Crystal	Symmetry	Case	Theory	Remark	Formation enthalpy [eV per atom]
Mn3Fe3SbP2	P-6, No. 174	-	DFT (r2SCAN)	-	-0.31
Ag3Cu3In2	Pmm2, No. 25	-	MACE-MPA-0 (machine-learned potential)	doubtful: it relaxed to a cell whose proportions differ from the given one's by over 8%	0.16
α-stannous oxide	P4/nmm, No. 129	free-standing 2D crystal, layer count 1	DFT-LDA	doubtful: it includes the strain energy of another functional's geometry	-1.50
HfZrN2	P2/m, No. 10	-	DFT (PBEsol)	-	-1.98
Ga3Al3AsP5	Cm, No. 8	-	AM05	doubtful: it includes the strain energy of another functional's geometry	-0.44
TiSnGeSiO8	P1, No. 1	-	MACE-MPA-0 (machine-learned potential)	-	-2.36
Sn2SiGeO8	Pmmm, No. 47	-	DFT (PBEsol)	-	-1.88
Cd2Hg3ZnSe3Te3	Cm, No. 8	-	AM05	doubtful: it includes the strain energy of another functional's geometry	-0.31
TiGeSi	C2/c, No. 15	-	DFT-LDA	-	-0.54
SnPt2S3Se3	Cm	-	PBE+D3(BJ)	-	-0.42
Cd5S4Se	R3m, No. 160	-	PET-OMAD-S (machine-learned potential)	-	-0.62
Li3PS4 (lithium orthothiophosphate)	I-42m, No. 121	-	PBE+D3(BJ)	doubtful: it includes the strain energy of another functional's geometry	-1.03